Computed values

the surface reaction CH3NH_ads → CH3N_ads + H_ads on CoSi(100), Co/Si termination was studied in rev-vdW-DF2, where its breaking N-H bond distance at the TS equals 1.53 angstrom, its absolute value of the transition-state imaginary frequency, frozen slab equals 1040 cm-1, its net atomic Bader charges summed over the adsorbate in the transition state equals -0.94 e and its ZPE correction to the forward barrier equals -0.20 eV. Within RPBE//rev-vdW-DF2, the reaction Ni(Cp)* + O* → Ni(cyclo[CCHCHCHCH])* + OH* on Ni(111) is found to have an E_a relative to separately adsorbed reactants of 1.75 eV.